First-principles data

Q: What does HSE06 give for a substitutional Y dopant in bcc tantalum metal (site fraction 1/32)?
A: The mean density of states in a window of roughly ±0.4 eV centred on E_F is 1.075 states/eV per atom.

Q: What does HSE06 give for strontium gallium nitride (Sr6Ga5N) in R-3c, #167?
A: The mean density of states in a window of roughly ±0.4 eV centred on E_F is 0.379 states/eV per atom.

Task: estimate the v2-sregTM result for a neutral Te-site vacancy (next to 3 Pb and 3 Sn) in lead cadmium tin telluride (Pb3CdSn2Te6) in Pm, #6 (supercell of 24 atoms).
Answer: mean density of states in a window of roughly ±0.4 eV centred on E_F 0.178 states/eV per atom

Task: estimate the HSE03 result for iron palladium antimonide (Fe2Pd8Sb) in C2/m, #12.
Answer: mean density of states in a window of roughly ±0.4 eV centred on E_F 0.424 states/eV per atom, spin polarisation of the electronic states near the Fermi level -38.71 % and largest local spin magnetic moment μ_spin 3.748 μ_B

Q: What does HSE06 give for the Zn-Al compound Zn7Al in Fm-3m, #225?
A: The mean density of states in a window of roughly ±0.4 eV centred on E_F is 0.277 states/eV per atom.

Task: estimate the SOGGA result for TiAuIn2 in P4/mmm.
Answer: mean density of states in a window of roughly ±0.4 eV centred on E_F 0.529 states/eV per atom

Task: estimate the PBEsol result for Fe substituting for Co (12-fold site) in Co4N in Pm-3m (1 in 32).
Answer: mean density of states in a window of roughly ±0.4 eV centred on E_F 1.173 states/eV per atom, spin polarisation of the electronic states near the Fermi level -69.95 %, total spin magnetic moment of the cell 50.49 μ_B and largest local spin magnetic moment μ_spin 3.050 μ_B

Task: estimate the HSE06 result for neutral antisite Mn on the Ni sublattice in Mn-Fe-Ni compound Mn3Fe3Ni in R3m, #160 (supercell of 28 atoms).
Answer: mean density of states in a window of roughly ±0.4 eV centred on E_F 0.333 states/eV per atom, spin polarisation of the electronic states near the Fermi level -36.75 %, total spin magnetic moment of the cell 86.72 μ_B and largest local spin magnetic moment μ_spin 3.834 μ_B

Task: estimate the HSE06 result for the Mg-La-Cu-Zn compound MgLaCuZn in F-43m, #216.
Answer: mean density of states in a window of roughly ±0.4 eV centred on E_F 0.454 states/eV per atom

Q: What does r²SCAN give for a Zn dopant on a Nb site (12-fold site) in niobium telluride (Nb5Te4) in I4/m, #87 (site fraction 1/25)?
A: The mean density of states in a window of roughly ±0.4 eV centred on E_F is 0.437 states/eV per atom.

Task: estimate the AM05 result for YSc6Se7S in Pmm2, #25 (long dopant–dopant distance).
Answer: mean density of states in a window of roughly ±0.4 eV centred on E_F 0.451 states/eV per atom

Task: estimate the LDA+SOC result for SnGe7 in Pm.
Answer: mean density of states in a window of roughly ±0.4 eV centred on E_F 0.078 states/eV per atom

Q: What does HSE12s give for the neutral Sc self-interstitial in scandium palladium silicide (ScPdSi) in P31m, #157 (supercell of 27 atoms)?
A: The mean density of states in a window of roughly ±0.4 eV centred on E_F is 0.317 states/eV per atom.

Q: What does BEEF-vdW give for a neutral Si-site vacancy (site 9 of 12) in GeSi12C3 in P1, #1 (supercell of 32 atoms)?
A: The mean density of states in a window of roughly ±0.4 eV centred on E_F is 0.174 states/eV per atom.

Task: estimate the AM05 result for IrCoZn6 in Pmm2.
Answer: mean density of states in a window of roughly ±0.4 eV centred on E_F 0.437 states/eV per atom

Q: What does r²SCAN give for neutral antisite Pd on the Pt sublattice in Mg-Pt-Pd-Ag compound MgPtPdAg in Pmmm, #47 (supercell of 32 atoms)?
A: The mean density of states in a window of roughly ±0.4 eV centred on E_F is 0.354 states/eV per atom.

Task: estimate the r²SCAN result for a neutral Al-site vacancy (next to 1 Al and 2 Ge) in lanthanum aluminum germanide (La2Al2Ge) in Cmcm, #63 (supercell of 30 atoms).
Answer: mean density of states in a window of roughly ±0.4 eV centred on E_F 0.645 states/eV per atom

Task: estimate the r²SCAN result for an Ag dopant on an Al site in D03 triiron aluminide (25% Ag doping).
Answer: mean density of states in a window of roughly ±0.4 eV centred on E_F 0.717 states/eV per atom, spin polarisation of the electronic states near the Fermi level -57.78 %, total spin magnetic moment of the cell 31.46 μ_B and largest local spin magnetic moment μ_spin 2.809 μ_B

Task: estimate the r²SCAN result for the Ti-V-Mo compound Ti3V2Mo in Cmmm, #65 (remark: not the ground state; doubtful).
Answer: mean density of states in a window of roughly ±0.4 eV centred on E_F 1.453 states/eV per atom

Q: What does vdW-DF-cx give for the Mg-Ir-Cu compound Mg4IrCu3 in P4/mmm, #123?
A: The mean density of states in a window of roughly ±0.4 eV centred on E_F is 0.373 states/eV per atom.

Task: estimate the OFR2 result for the neutral Zr self-interstitial in Zr-Ag compound Zr4Ag in I4/mmm, #139 (supercell of 25 atoms).
Answer: mean density of states in a window of roughly ±0.4 eV centred on E_F 1.060 states/eV per atom

Task: estimate the HSE06 result for TaMoRuPt in Pmmm.
Answer: mean density of states in a window of roughly ±0.4 eV centred on E_F 0.570 states/eV per atom

Q: What does LDA give for Ga3AlN2P2 in R3m, #160?
A: The mean density of states in a window of roughly ±0.4 eV centred on E_F is 0.081 states/eV per atom.

Task: estimate the LDA (VWN) result for Np4As3P in Im-3m, #229.
Answer: mean density of states in a window of roughly ±0.4 eV centred on E_F 2.582 states/eV per atom, spin polarisation of the electronic states near the Fermi level 86.80 % and largest local spin magnetic moment μ_spin 3.492 μ_B